Simulation summary

formula; case; functional; remark; result
step Ir(CH2CHCH2)(CO)3* + O* → Ir(CH2CCH2)(CO)3* + OH* on Ir(111) with a preadsorbed O coverage of 7.4 nm⁻²; 1.61 nm² cell; harmonic transition-state theory on rev-vdW-DF2; "this method missed its lab check on clean surfaces' barriers; a ligand is bound by another atom than usual; an adsorbed state may be short-lived; the barrier may be far too high, as the path may not begin at the reactant's lowest pose; may be too fast, as any rise to the separated fragments isn't counted"; "log10(kf/s⁻¹) at 200 °C, per site at unit coverages -1.5; log10(kf/s⁻¹) at 300 °C, per site at unit coverages 1.2; log10(kf/s⁻¹) at 400 °C, per site at unit coverages 3.1"
CHCCHO(ads) → CHCCH(ads) + O(ads) on the Rh(100) surface; -; harmonic transition-state theory on rev-vdW-DF2; this method missed its lab check on barriers; "log10(kf/s⁻¹) at 200 °C 1.5; log10(kf/s⁻¹) at 300 °C 3.5; log10(kf/s⁻¹) at 400 °C 5.0; log10(k_rev/s⁻¹) at 300 °C, per site at unit coverages 3.8; log10 of the reactive sticking probability at 300 °C 0.0"